Computed values

Pb₃Sn₃Se₄S₂ [P1, #1] was studied in rVV10, where its ω_max(Γ) of the simulation cell equals 196.0 cm⁻¹ and its mixing energy relative to PbSnSe₂ and PbSnS₂ in the R3m structure equals 4.243 meV/atom. Within SevenNet-l3i5 (machine-learned potential), BaPbTi₃O₈ [Cm, #8] is found to have an ω_max(Γ) of the simulation cell of 651.1 cm⁻¹. Within DFT-PBEsol, Zn₂Sn₂Se₃Te [Cm, #8] is found to have an ω_max(Γ) of the simulation cell of 209.2 cm⁻¹. Within SevenNet-l3i5 (machine-learned potential), Au₂SnGeAs₂ [P1, #1] is found to have an ω_max(Γ) of the simulation cell of 236.4 cm⁻¹ and a mixing energy relative to AuSnAs and AuGeAs in the C2 structure of 5.579 meV/atom. CdZn3Te4 [Pmm2] was studied in DFT-r2SCAN, where its ω_max(Γ) of the simulation cell equals 183.5 cm⁻¹. Al4P3Sb [Pmm2] was studied in PET-OMat-S (machine-learned potential), where its ω_max(Γ) of the simulation cell equals 421.8 cm⁻¹. BaSrCaSiCl₂ [Imm2, #44] was studied in PET-OMat-S (machine-learned potential), where its ω_max(Γ) of the simulation cell equals 263.4 cm⁻¹ and its mixing energy relative to Ba₂SrSiCl₂ and SrCa₂SiCl₂ in the Immm structure equals 16.48 meV/atom. LiAl₂BiO₆ [R3, #146] was studied in DFT-r2SCAN, where its ω_max(Γ) of the simulation cell equals 713.6 cm⁻¹.